* N diffusion along the coincidence interface of Cu(111) with β-Si3N4(0001), matched at 9:1 surface cells, rotated by 0°, Si3N4 strained by -0.3% and -0.3%: RPBE (remark: the same calculation in r2SCAN missed its lab check; an idealized interface) migration barrier of the interstitial N (along [-101]) 1.96 eV, migration barrier of the interstitial N (along [1-21]) 1.96 eV
* N grain-boundary diffusion in the (11-22)[1-100] symmetric tilt GB of HCP Ru: DFT (PBEsol) (remark: the same calculation in r2SCAN missed its lab check) migration barrier of the interstitial N (along [1-100]) 1.27 eV, migration barrier of the interstitial N (along [11-2-3]) 1.11 eV